1. m-ZrO2 (100) slab in vacuum (P21/c, 6 cation layers), 28 Å² surface cell, 3 H2O added to each of the top and bottom faces: r2SCAN+rVV10 (remark: not checked against measurements; some molecules are loosely bound and turn easily; sensitive to the arrangement of H) size of the vacuum-level shift from one face to the other 0.02 eV, Δ(E_vac − E_VBM) relative to the bare film (bulk VBM, mean of the two faces) -1.24 eV
2. near-interface Ge dangling bond backed by three Ge, GeO2 on Ge(001), at a depth of 1.5 Å in the Ge from interface 2: DFT-HSE06 (remark: one site in one model; one charge is only metastable; this method failed its lab check on Si and SiC) vertical (Franck–Condon) transition level from charge state +1 to 0, above EV of Ge -0.25 eV, Franck-Condon relaxation energy in charge state 0 after the vertical transition from +1 0.25 eV, mass-weighted distortion ΔQ (+1/0) 4.0 amu^½ Å
3. bare Rh(111), Cl atom (in Cl2Si; bonded to Si; one of 2 alike) of reacted Si2Cl6 (split into 2 × Cl2Si (on Rh) and 2 × Cl (on Rh)), coverage 1.01 per nm²: r2SCAN+rVV10 (remark: other products may be lower) internuclear distance of the chlorine-silicon bond 2.05 Å, vertical position with respect to the top non-H surface atom prior to adsorption 3.7 Å
4. bare Ru(0001) surface, reaction Ru(tmm)(CO)3 → Ru(tmm)(CO)2* + CO* (Ru(tmm)(CO)3 = tricarbonyl(trimethylenemethane)ruthenium) at a full inhibitor layer of (dimethylamino)trimethylsilane (bound by SiMe3(NMe2) → SiC5H14N* + ½ H2; 1.9 per nm²), 1.57 nm² slab cell, gas phase at 10 Pa: transition-state theory on r2SCAN+rVV10 (remark: not checked against measurements; from a constrained structure, not a true saddle; the inhibitors move aside, over an unknown barrier; the top may be a constrained point on the way into the layer; with estimated vibrations) Ea(from adsorbed state, 250 °C) in the Arrhenius rate law 0.79 eV, log10(A / s⁻¹) for the reaction from the adsorbed state at 250 °C 12.1, lg(k/s⁻¹) for the reaction starting from the adsorbed state, 250 °C 4.5, log10 of the back-reaction rate constant in s⁻¹ at 250 °C -21.6, log10 of the reactive uptake coefficient at 250 °C -12.9
5. bare a-InGaZnO4, F atom (bonded to W, and to Zn of the surface) of intact adsorbed WF6, adsorbate coverage of 0.86 per nm²: r2SCAN+rVV10 (remark: one small patch, and a learned potential made the glass; partly dissociated, with a bond stretched by over 18%; a bond of the surface opens) internuclear distance of the fluorine-tungsten bond 2.05 Å, F–Zn bond length to the surface 2.19 Å, vertical position with respect to the top non-H surface atom prior to adsorption -0.5 Å
6. second transition state in the aqueous oxidation of the Si-H bond of Si(OSiH3)2(SiH3)-H (a cluster model of silicon's native oxide) by peracetic acid, 3 further explicit waters, etchant at 1 mol/L, multistep oxidation; at this point: H-O forms, Si-H breaks, O-O breaks and H transfer: B3LYP-D4/C-PCM Si(central)–H(leaving) bond length 1.573 Å, imaginary-mode frequency νi (magnitude) 486 cm⁻¹
7. gas-phase dissociation SnMe3(CH2tBu) → SnMe2(CH2tBu) + CH3: PBE0-D3(BJ)//ωB97X-D3(BJ) (remark: not checked against measurements) bond dissociation energy (BDE) at 0 K 2.86 eV
8. product complex of the gas-phase ligand exchange Ti(N(CH3)2)4 + AlH3 → TiH(N(CH3)2)3 + AlH2(N(CH3)2), multiplicity = 1: ωB97X-D3(BJ) Al–N distance (bond formed in the reaction) 1.91 Å, Al-N Mayer bond order (bond formed by the reaction) 0.69